Crystal & Space group & System & Functional & Result \\
\hline
double perovskite YbSr$_{2}$SbO$_{6}$ & - & T = 600 K & r²SCAN & lattice thermal conductivity (a) 2.0 W/(m K); lattice thermal conductivity (b) 1.9 W/(m K); lattice thermal conductivity (c) 2.0 W/(m K) \\
HP2-SiS2 & P21/c & at 300 K & r²SCAN & lattice thermal conductivity (a) 3.4 W/(m K); lattice thermal conductivity (b) 3.9 W/(m K); lattice thermal conductivity (c) 2.9 W/(m K) \\
Sc$_{2}$Ba$_{3}$F$_{12}$ & P4/mbm & T = 300 K & r²SCAN & lattice thermal conductivity (a) 1.8 W/(m K); lattice thermal conductivity (b) 1.8 W/(m K); lattice thermal conductivity (c) 2.0 W/(m K) \\
ZnCd$_{2}$MgO$_{4}$ & Imma & T = 300 K & r²SCAN & lattice thermal conductivity 5.0 W/(m K); isotopically pure lattice thermal conductivity 5.1 W/(m K); lattice thermal conductivity in 100 nm grains 3.3 W/(m K); lattice thermal diffusivity 1.6 mm²/s; isochoric heat capacity 3.14 MJ/(m³ K); heat capacity weighted anharmonic linewidth percent of frequency 4.9 \\